{"formula": "cobalt metaborate", "sg": "I4̄", "xc": "r2SCAN+U", "max. atomic moment [Bohr magnetons]": 2.55, "magnetisation μ_0M [T]": 0.00, "ferromagnetic stabilization energy relative to the lowest competing magnetic order [meV per magnetic atom]": -3}